First-principles data

BaCu(TeO3)2 (space group C2/c, monoclinic) was studied in DFT (r2SCAN), where its rms displacement u_rms of Ba along [100] at T = 298 K equals 0.116 Å and its rms displacement u_rms of Cu along [100] at T = 298 K equals 0.121 Å.
Within DFT (r2SCAN), B3AsO6 (space group C2, monoclinic) is found to have an rms displacement u_rms of O along [100] at T = 298 K of 0.098 Å, a square root of the b-axis mean-square displacement of O at 298 K of 0.126 Å and an rms vibrational amplitude of oxygen in the c direction at 298 K of 0.083 Å.
Within DFT (r2SCAN), Cu3MnSe2S2 (space group C2, monoclinic) is found to have an rms displacement u_rms of Cu along [100] at T = 298 K of 0.140 Å, a square root of the b-axis mean-square displacement of Cu at 298 K of 0.138 Å, an rms vibrational amplitude of copper in the c direction at 298 K of 0.138 Å, an rms displacement u_rms of Mn along [100] at T = 298 K of 0.124 Å, a square root of the b-axis mean-square displacement of Mn at 298 K of 0.126 Å and an rms vibrational amplitude of manganese in the c direction at 298 K of 0.124 Å.
Mg4Te3Se (space group R3m, rhombohedral) was studied in r²SCAN+rVV10, where its rms vibrational amplitude of magnesium in the c direction at 298 K equals 0.142 Å, its u_rms of Mg perpendicular to c at 298 K equals 0.141 Å, its rms vibrational amplitude of tellurium in the c direction at 298 K equals 0.133 Å, its u_rms of Te perpendicular to c at 298 K equals 0.134 Å, its rms vibrational amplitude of selenium in the c direction at 298 K equals 0.126 Å and its u_rms of Se perpendicular to c at 298 K equals 0.121 Å.
Within DFT (r2SCAN), Zn4MnSe5 (space group R3m) is found to have an rms vibrational amplitude of zinc in the c direction at 298 K of 0.117 Å, a u_rms of Zn perpendicular to c at 298 K of 0.116 Å, an rms vibrational amplitude of manganese in the c direction at 298 K of 0.114 Å, a u_rms of Mn perpendicular to c at 298 K of 0.129 Å, an rms vibrational amplitude of selenium in the c direction at 298 K of 0.102 Å and a u_rms of Se perpendicular to c at 298 K of 0.104 Å.
K2TlBr3 (space group Immm) was studied in r²SCAN+rVV10, where its rms displacement u_rms of K along [100] at T = 298 K equals 0.171 Å, its square root of the b-axis mean-square displacement of K at 298 K equals 0.175 Å, its rms vibrational amplitude of potassium in the c direction at 298 K equals 0.173 Å, its rms displacement u_rms of Tl along [100] at T = 298 K equals 0.187 Å, its square root of the b-axis mean-square displacement of Tl at 298 K equals 0.174 Å and its rms vibrational amplitude of thallium in the c direction at 298 K equals 0.179 Å.
Ag2CdSnSeS3 (space group Cm) was studied in r²SCAN+rVV10, where its rms displacement u_rms of Sn along [100] at T = 298 K equals 0.121 Å, its square root of the b-axis mean-square displacement of Sn at 298 K equals 0.118 Å, its rms vibrational amplitude of tin in the c direction at 298 K equals 0.122 Å, its rms displacement u_rms of Se along [100] at T = 298 K equals 0.131 Å, its square root of the b-axis mean-square displacement of Se at 298 K equals 0.213 Å and its rms vibrational amplitude of selenium in the c direction at 298 K equals 0.146 Å.
Within DFT (r2SCAN), Zn5SeS4 (space group I-4m2, tetragonal) is found to have an rms vibrational amplitude of zinc in the c direction at 298 K of 0.107 Å, a u_rms of Zn perpendicular to c at 298 K of 0.104 Å, an rms vibrational amplitude of selenium in the c direction at 298 K of 0.094 Å, a u_rms of Se perpendicular to c at 298 K of 0.094 Å, an rms vibrational amplitude of sulfur in the c direction at 298 K of 0.094 Å and a u_rms of S perpendicular to c at 298 K of 0.091 Å.
Within r²SCAN+rVV10, NH4BAsO4F (space group Cc, monoclinic) is found to have an rms displacement u_rms of O along [100] at T = 298 K of 0.100 Å, a square root of the b-axis mean-square displacement of O at 298 K of 0.095 Å, an rms vibrational amplitude of oxygen in the c direction at 298 K of 0.116 Å, an rms displacement u_rms of F along [100] at T = 298 K of 0.129 Å, a square root of the b-axis mean-square displacement of F at 298 K of 0.131 Å and an rms vibrational amplitude of fluorine in the c direction at 298 K of 0.112 Å.
CoGa2S4 (space group I-4) was studied in DFT (r2SCAN), where its rms vibrational amplitude of cobalt in the c direction at 298 K equals 0.098 Å, its u_rms of Co perpendicular to c at 298 K equals 0.092 Å, its rms vibrational amplitude of gallium in the c direction at 298 K equals 0.091 Å, its u_rms of Ga perpendicular to c at 298 K equals 0.095 Å, its rms vibrational amplitude of sulfur in the c direction at 298 K equals 0.095 Å and its u_rms of S perpendicular to c at 298 K equals 0.094 Å.
Within DFT (r2SCAN), Cu2ZnSiSeS3 (space group Cm) is found to have an rms displacement u_rms of S along [100] at T = 298 K of 0.090 Å, a square root of the b-axis mean-square displacement of S at 298 K of 0.088 Å and an rms vibrational amplitude of sulfur in the c direction at 298 K of 0.086 Å.
Within DFT (r2SCAN), Cu2AuInS4 (space group I-42m, tetragonal) is found to have an rms vibrational amplitude of sulfur in the c direction at 298 K of 0.118 Å and a u_rms of S perpendicular to c at 298 K of 0.117 Å.